## Ti$_{4}$MnBi$_{2}$ (I4/mcm, no. 140)
r2SCAN results
magnetic moment on the titanium atom: 0.63 Bohr magnetons
magnetic moment on the manganese atom: -2.33 Bohr magnetons
magnetic moment on the bismuth atom: -0.06 Bohr magnetons

## BaGd$_{2}$PtO$_{5}$ (P4/mbm, no. 127)
r2SCAN results
V$_{zz}$ at the Ba nucleus: -5.83 ×10²¹ V/m²
EFG asymmetry parameter η at the Ba site: 0.00
magnitude of the Ba quadrupole coupling constant: 33.2 MHz
highest pure quadrupole resonance frequency of barium: 16.6 MHz
V$_{zz}$ at the Gd nucleus: 10.7 ×10²¹ V/m²
EFG asymmetry parameter η at the Gd site: 0.00

## RbTlRe$_{2}$O$_{8}$ (P$\bar{3}$m1, no. 164)
r2SCAN+rVV10 results
computed band gap: 4.0 eV

## Al$_{19}$CrO$_{30}$ (P1, no. 1)
HSE06 results
computed band gap: 5.7 eV